When B1 rubidium chloride is calculated with r2SCAN, the melting temperature is 921.8 K. Experimentally, it has a melting point of 995 K.